## alpha-MoTe2, Te-site Br (BrTe)
r2SCAN+rVV10 results
shortest Br–Mo separation, defect charge 0: 2.61 Å
off-center distance of the Br dopant, charge state 0: 0.17 Å

## a-HfO2 on monolayer WSe2, O atom (bonded to 3 Hf at 1.98 to 2.18 Å; 5.1 Å from the defect's centre; 3.3 Å into the amorphous HfO2 from the interface) at a Se vacancy with added 2 F (charge -1; spin moment 1 μB; 1.3 Å into the monolayer WSe2 from the interface) in a stack
HSE06 on HSE06+D3(BJ) geometries results
remark: one small model of the interface
ground-state IAO charge of O: -0.78 e

## the reaction AlH(CH3)2* + CuCl* → AlH(CH3)2Cl* + Cu* on Al/Cu-terminated θ-CuAl2(101)
rev-vdW-DF2 results
remark: this method missed its lab check; further bonds break past the saddle
ETS − EIS, with the reactants adsorbed separately as the initial state: 0.18 eV

## wurtzite GaN, In–Fe defect pair (InGa–FeGa), charge +1, spin 2, about Cs symmetry, nucleus: Ga with 4 N at 1.93 to 1.96 Å, 3.22 Å from the atom with the most spin, mean of 2 alike
DD-PBE0 on HSE06 geometries results
remark: the isotropic part lacks core polarization
A_iso(⁶⁹Ga): 11.5 MHz
Ga-69 dipolar hyperfine constant A_dip (A∥ = A_iso + 2A_dip): 1.51 MHz

## encounter complex in the gas-phase protolytic reaction of PtF6 with CH3CH2OH yielding Pt(CH3CH2O)F5 and HF, multiplicity = 3
ωB97X-D3(BJ) results
d(Pt–F) for the bond broken by the reaction: 2.02 Å
bond order (Mayer) of the Pt–F bond broken on going from reactants to products: 0.44
d(H–O) for the bond broken by the reaction: 1.18 Å
bond order (Mayer) of the H–O bond broken on going from reactants to products: 0.56
Pt–O distance (bond formed in the reaction): 3.70 Å
MBO of the Pt–O bond that forms in the reaction: 0.00

## monoclinic (P21/c) Hf0.5Zr0.5O2 with La on 12.5% of the cation sites and compensating vacancies on 3.12% of the O sites, clamped to the polar phase's (111) plane at +2% biaxial strain, in its own lowest orientation, one quasi-random Hf14Zr14La4O62 cell
r2SCAN+rVV10 results
remark: not checked against measurements; the polar phase is strongly distorted
ΔE vs. polar Pca21 film: 16.4 meV per formula unit

## zinc blende GaAs (F-43m), Ga-site Mn (MnGa), charge -1, spin 5/2, about Td symmetry, nucleus: As with 4 Ga at 2.45 to 2.46 Å, 10.13 Å from the atom with the most spin, mean of 12 alike
r2SCAN on HSE06 geometries results
quadrupole coupling constant e²qQ/h of ⁷⁵As: -3.27 MHz
net spin within the atom's Voronoi cell: 0.002 electrons

## water-solvated Cd(OH)(H2O)2-SH, reactant, before attack at the bond written as a dash
ωB97M-V/SMD//B3LYP-D4 results
Cd-S Wiberg bond order (bond to the leaving group): 0.43
IAO atomic charge at the Cd centre: 1.44 e
intrinsic atomic orbital (IAO) charge of the departing sulfur: -0.80 e
energy of the highest occupied molecular orbital: -8.854 eV
LUMO energy (may be a diffuse state): 0.492 eV

## amorphous In-Ga-Zn oxide (In:Ga:Zn = 1:3:2), In atom (bonded to 5 O; 2.82 Å from the defect) at interstitial H (charge -1; as a hydroxyl; nearest metals Ga at 2.4 Å, Ga at 2.7 Å, Ga at 2.7 Å, Zn at 2.7 Å and Zn at 2.7 Å)
r2SCAN results
remark: such values missed their lab check, which had only other elements; a learned potential made the glass; metals trap two of the electrons, and in HSE06 such forms are almost never as stable as charge +1; includes a lasting rearrangement of the glass
¹¹⁵In NMR quadrupolar coupling parameter C_Q: -108 MHz
EFG tensor asymmetry: 0.56

## transfer of CH2CCH2 from adsorbed Pt(CH2CCH2) to the Pt(111) surface, leaving a Pt adatom
harmonic transition-state theory on r2SCAN+rVV10//rev-vdW-DF2 results
remark: the same calculation in rev-vdW-DF2 missed its lab check on barriers; the saddle has no imaginary mode on a rigid slab
log10(kf/s⁻¹) at 200 °C: 6.1
log10(kf/s⁻¹) at 300 °C: 7.3
log10(kf/s⁻¹) at 400 °C: 8.1
log10(k_rev/s⁻¹) at 300 °C, per site at unit coverages: 8.6

## clean (100) face of germanium with p(2×2)-ordered buckled dimers, band of the rock of CH3 bonded to Si (mixed with the antisymmetric Si-C stretch of CH3 bonded to Si; the 2nd highest in wavenumber of 3 such; 2 modes per cell) at the reacting site after the step SiMe3(NMe2) → SiMe3* + NMe2*, 1.3 nm² surface cell
PBEsol results
remark: not checked against measurements; the product may have lower forms; rough, from few k-points
infrared intensity per cell, sum of the two in-plane polarizations: 3.9 km/mol

## gas-phase abstraction reaction between Co(acac)2 and chlorine atoms producing Co(CH3C(O)CHC(CH2)O)(acac) plus HCl, acac: acetylacetonate
PW6B95-D3(BJ)//ωB97X-D3(BJ) results
remark: the same calculation in ωB97M-V missed its lab check on transition metals' reaction enthalpies
heat of reaction ΔH at 298 K: -43.1 kJ/mol

## 3-layer stack of α-In2Se3-type Ga2Se3 (fourfold side down) in AbBcA BaAcB AbBcA stacking, stacking written from the bottom layer up, anion sites capitalized
rev-vdW-DF2 with spin-orbit coupling results
remark: not checked against measurements; rough, as the gap is nearly or fully closed
mean on-site electrostatic potential of layer 2 with respect to that of layer 1 (layers labeled from the bottom): -548.9 mV
mean on-site electrostatic potential of layer 3 with respect to that of layer 2 (layers labeled from the bottom): -491.0 mV

## c-BN, C–C defect pair (CN–CB), charge +1, spin 1/2, about Cs symmetry, nucleus: B with 3 N at 1.55 to 1.59 Å and 1 C at 1.60 Å, 1.6 Å from the atom with the most spin, mean of 2 alike
HSE06 results
remark: in a test radical the isotropic part was over 25% off the all-electron value
smallest-magnitude principal value of the ¹¹B hyperfine tensor: -1.81 MHz
middle ¹¹B hyperfine tensor eigenvalue (ordered by magnitude): -10.0 MHz
boron-11 HFC principal value (largest in magnitude): -11.1 MHz
core-polarization contribution to the ¹¹B isotropic hyperfine coupling constant: -1.07 MHz

## m-HfO2 (-111) slab in vacuum (P21/c, 6 cation layers), unpassivated, 44 Å² cell containing 2 Lu_Hf and 1 oxygen vacancy, dopants in the second cation layer from the surface
r2SCAN+rVV10 results
remark: this method missed its lab check; includes a move of the O vacancy to the surface
Lu segregation energy relative to the film centre, negative when favourable: -0.568 eV per Lu

## amorphous InGaZnO4 with 6.9 OH groups/nm², C atom (bonded to 3 H and C; one of 6 alike) of intact adsorbed SiH2(NHtBu)2, adsorbed at a surface density of 0.43 × 10¹⁴ per cm²
r2SCAN+rVV10 results
remark: one small patch, and a learned potential made the glass; the surface is metastable, as it has a lower form; a bond of the surface opens
C-H bond distance: 1.09 Å
d_C-C: 1.53 Å
Δz above the uppermost heavy atom of the adsorbate-free surface: 4.5 Å